{"formula": "AgAuS2", "sg": "C2/m", "case": "(010) plane strained biaxially by +2.25%", "xc": "r²SCAN+rVV10", "R at 589 nm [%]": 41.63, "refractive index at 589 nm": 3.016, "k (589 nm)": 2.131, "refractive index at 193 nm": 1.823, "k (193 nm)": 2.042}
{"formula": "AuCd2SnBi", "sg": "P3m1", "xc": "r²SCAN", "R at 589 nm [%]": 82.69, "refractive index at 589 nm": 1.409, "k (589 nm)": 5.173, "refractive index at 193 nm": 0.588, "k (193 nm)": 1.739}
{"formula": "Zr2Co2Li", "sg": "Immm", "xc": "PBEsol", "R at 589 nm [%]": 53.07, "refractive index at 589 nm": 3.279, "k (589 nm)": 3.105, "refractive index at 193 nm": 0.758, "k (193 nm)": 2.098}
{"formula": "V2MoPb", "sg": "Ama2", "xc": "r²SCAN", "R at 589 nm [%]": 61.41, "refractive index at 193 nm": 1.913}
{"formula": "CuNi2AuIn2", "sg": "Cmmm", "xc": "r²SCAN", "R at 589 nm [%]": 58.23, "refractive index at 589 nm": 2.385, "k (589 nm)": 3.373, "refractive index at 193 nm": 1.068, "k (193 nm)": 1.836}
{"formula": "FePd2Pt5", "sg": "I4/mmm", "case": "external pressure of 1.5 GPa", "xc": "r²SCAN", "R at 589 nm [%]": 72.89, "refractive index at 589 nm": 2.611, "k (589 nm)": 5.049, "refractive index at 193 nm": 1.207, "k (193 nm)": 1.563}
{"formula": "ZrIrCuAl", "sg": "P4/nmm", "xc": "r²SCAN", "R at 589 nm [%]": 45.67, "refractive index at 589 nm": 2.830, "k (589 nm)": 2.483, "refractive index at 193 nm": 1.945, "k (193 nm)": 2.558}
{"formula": "Na2MnSnS4", "sg": "I-4", "xc": "r²SCAN", "R at 589 nm [%]": 17.59, "refractive index at 589 nm": 2.445, "k (589 nm)": 0.018, "refractive index at 193 nm": 2.129, "k (193 nm)": 1.395}
{"formula": "GaBi5", "sg": "C2/c", "case": "at 6 GPa", "xc": "SOGGA", "R at 589 nm [%]": 78.66, "refractive index at 589 nm": 2.358, "k (589 nm)": 5.738, "refractive index at 193 nm": 0.344, "k (193 nm)": 2.237}
{"formula": "Ti4N3", "sg": "I4/mmm", "case": "external pressure of 5 GPa", "xc": "r²SCAN", "R at 589 nm [%]": 56.27, "refractive index at 589 nm": 2.539, "k (589 nm)": 3.271, "refractive index at 193 nm": 2.035, "k (193 nm)": 1.712}
{"formula": "AlB2As3", "sg": "P63mc", "xc": "PBEsol", "R at 589 nm [%]": 34.08, "refractive index at 589 nm": 3.792, "k (589 nm)": 0.213, "refractive index at 193 nm": 1.550, "k (193 nm)": 3.032}
{"formula": "FeRhIr4", "sg": "Amm2", "xc": "PBEsol", "R at 589 nm [%]": 69.58, "refractive index at 589 nm": 3.421, "k (589 nm)": 5.043, "refractive index at 193 nm": 0.856, "k (193 nm)": 2.250}
{"formula": "Cs4Sr2Cl4IBr3", "sg": "Amm2", "xc": "MGGAC", "remark": "doubtful", "R at 589 nm [%]": 5.461, "refractive index at 589 nm": 1.610, "k (589 nm)": 0.000, "k (193 nm)": 0.102}
{"formula": "Ge4S2SeTe", "sg": "P4/mmm", "xc": "r²SCAN", "R at 589 nm [%]": 68.77, "refractive index at 589 nm": 4.643, "k (589 nm)": 5.257, "refractive index at 193 nm": 0.786, "k (193 nm)": 1.408}
{"formula": "UPd2Si2", "sg": "I4/mmm", "xc": "r²SCAN", "R at 589 nm [%]": 50.45, "refractive index at 589 nm": 2.549, "k (589 nm)": 2.825, "refractive index at 193 nm": 2.172, "k (193 nm)": 2.027}
{"formula": "NiAuSb4", "sg": "P4/mmm", "xc": "PBEsol", "R at 589 nm [%]": 71.58, "refractive index at 589 nm": 2.181, "refractive index at 193 nm": 0.854, "k (193 nm)": 2.238}
{"formula": "Ca4WSnO8", "sg": "P4/mmm", "case": "at the lattice parameters of Sr4WSnO8", "xc": "PBEsol", "R at 589 nm [%]": 9.956, "refractive index at 589 nm": 1.838, "k (589 nm)": 0.333, "refractive index at 193 nm": 2.112, "k (193 nm)": 1.011}
{"formula": "Fe2Rh3Ge", "sg": "P-3m1", "case": "on the lattice of Fe2Co3Ge", "xc": "PBEsol", "R at 589 nm [%]": 56.09, "refractive index at 589 nm": 3.385, "k (589 nm)": 3.407, "refractive index at 193 nm": 1.561, "k (193 nm)": 1.841}
{"formula": "LiCoN", "sg": "Pmn21", "case": "+4.5% biaxial strain in the (010) plane, other dimensions held", "xc": "r²SCAN", "R at 589 nm [%]": 58.89, "refractive index at 589 nm": 2.889, "k (589 nm)": 3.603, "refractive index at 193 nm": 1.497, "k (193 nm)": 1.643}
{"formula": "TiMoNiAl5", "sg": "Pmm2", "xc": "TPSS", "R at 589 nm [%]": 47.15, "refractive index at 589 nm": 3.381, "k (589 nm)": 2.529, "refractive index at 193 nm": 1.420, "k (193 nm)": 3.042}
{"formula": "HgMoO4", "sg": "P2/c", "xc": "r²SCAN", "remark": "doubtful: two programs disagree under PBEsol", "R at 589 nm [%]": 24.13}
{"formula": "TiNbAl6", "sg": "Cmme", "xc": "r²SCAN-L", "R at 589 nm [%]": 51.38, "refractive index at 589 nm": 4.546, "k (589 nm)": 2.578, "refractive index at 193 nm": 0.951, "k (193 nm)": 3.230}
{"formula": "Hg2Cd2S3Te", "sg": "Cm", "xc": "PBEsol", "R at 589 nm [%]": 27.98, "refractive index at 589 nm": 3.067, "k (589 nm)": 0.703, "refractive index at 193 nm": 2.028, "k (193 nm)": 1.754}
{"formula": "In2GaPAs2", "sg": "Pm", "xc": "PBEsol", "R at 589 nm [%]": 41.17, "refractive index at 589 nm": 4.015, "k (589 nm)": 1.465, "refractive index at 193 nm": 1.017, "k (193 nm)": 2.443}
{"formula": "Zr4RuCo", "sg": "I422", "xc": "PBEsol", "R at 589 nm [%]": 59.67, "refractive index at 589 nm": 3.560, "refractive index at 193 nm": 1.038, "k (193 nm)": 2.352}
{"formula": "NaCu2AsSe4", "sg": "P-42m", "xc": "PBEsol", "R at 589 nm [%]": 32.41, "refractive index at 589 nm": 2.068, "k (589 nm)": 1.681, "refractive index at 193 nm": 1.594, "k (193 nm)": 1.713}
{"formula": "Pt5Cu", "sg": "Cmmm", "xc": "PBEsol", "R at 589 nm [%]": 75.50, "refractive index at 589 nm": 2.099, "k (589 nm)": 4.967, "refractive index at 193 nm": 1.501, "k (193 nm)": 1.284}
{"formula": "antiperovskite Sc3InN", "sg": "Pm-3m", "case": "+1.5% [001] uniaxial strain, lateral dimensions fixed", "xc": "PBEsol", "R at 589 nm [%]": 52.64, "refractive index at 589 nm": 4.186, "k (589 nm)": 2.909, "refractive index at 193 nm": 1.169, "k (193 nm)": 1.972}
{"formula": "Hf2ZrVO8", "sg": "P-42m", "xc": "PBEsol", "remark": "doubtful: two programs disagree under PBEsol", "R at 589 nm [%]": 17.44, "refractive index at 589 nm": 2.434, "k (193 nm)": 1.389}
{"formula": "VZr2S3Se3", "sg": "R3", "xc": "rev-vdW-DF2", "R at 589 nm [%]": 34.79, "refractive index at 589 nm": 2.725, "k (589 nm)": 1.685, "refractive index at 193 nm": 1.530, "k (193 nm)": 1.737}
{"formula": "LiLuH4", "sg": "I41/a", "xc": "HSE06+BSE", "R at 589 nm [%]": 15.48, "refractive index at 589 nm": 2.297}
{"formula": "Mn2FeGaN", "sg": "P4/mmm", "xc": "rMS-RPBEl", "R at 589 nm [%]": 39.54, "refractive index at 589 nm": 3.358, "k (589 nm)": 1.795, "refractive index at 193 nm": 1.305, "k (193 nm)": 2.269}